CoPd (C2/m) by PBE → mean distance from the Pd site to its 12 nearest neighbours 2.683 Å
Pd2CoRh (C2/m) by PBEsol → mean distance from the Pd site to its 12 nearest neighbours 2.673 Å